{"formula": "SnSi5C3Ge3", "sg": "P3m1", "xc": "PET-MAD-S 1.6 (machine-learned potential)", "E_f [eV/atom]": 0.28}